Calculated properties

Mg3CdO4 (magnesium cadmium oxide) (Cmmm), point defect S(O) (next to 1 Cd and 5 Mg), 1 in 16 / DFT-LDA (remark: doubtful: it includes the strain energy of another functional's geometry) / energy of substitution: 4.25 eV
Ti-Pd-In compound TiPd6In (P4/mmm) / r2SCAN meta-GGA / N(E) within ~0.4 eV of EF: 0.471 states/eV per atom
Mn-Co-Ga compound MnCo3Ga4 (P4/mmm) / GGA-PBEsol (remark: without LO-TO splitting) / highest phonon wavenumber at q = 0 (without LO–TO splitting): 264 1/cm
Eu-Hg compound EuHg3 (P63/mmc) / GGA-PBEsol (remark: not the ground state) / lattice constant a: 6.693 Å / c-axis length: 5.030 Å / crystallographic density Dx: 12.83 g/cc / avg. NN distance rNN: 3.149 Å / separation of the closest pair of atoms: 3.126 Å [experimental value: a = 6.794, c = 5.074 Å (Ni3Sn type)]
Mn-Fe-Co-Pd compound MnFe2Co4Pd2 (P3m1), point defect Ga(Co) (next to 9 Co and 3 Pd), 6.25% Ga / GGA-PBEsol (remark: doubtful) / largest atomic spin magnetic moment: 2.658 μB
Al2CO (I-42d) / N12-SX / calculated widest gap in the density of states around EF: 2.727 eV / calculated HOMO-LUMO gap: 2.727 eV
Zr4Se2TeS5 (Cm) / r²SCAN+D3(BJ) / volume: 24.9 Å³/atom
AuInCr4S8 (F-43m), neutral Cr interstitial, 28-atom cell / HSE06 hybrid DFT (remark: doubtful: the moment doesn't fit the electron count, so bands are partly filled on this k-mesh) / calculated widest gap in the density of states around EF: 0.333 eV / calculated HOMO-LUMO gap: 0.000 eV / total spin moment per cell: 29.5 μB / largest atomic spin magnetic moment: 3.847 μB
Au-Cu compound AuCu5 (Cmmm), (1 0 0) facet, 3.7 Å film / GGA-PBEsol (remark: doubtful) / vacuum work function: 4.90 eV
Ga3Al2As4Sb (Cm), (010) surface, 8.2 Å film / r2SCAN meta-GGA / EA: 4.00 eV
Hf3TiAs4 (P3m1), (11-20) surface, 3.7 Å film / SOGGA (remark: doubtful: it includes the strain energy of another functional's geometry) / surface energy: 1.32 J/m2
theta-Al2O3 (C2/m) / HSE06 hybrid DFT / calculated energy gap: 6.58 eV [experimental value: band gap = 7.4 eV (θ)]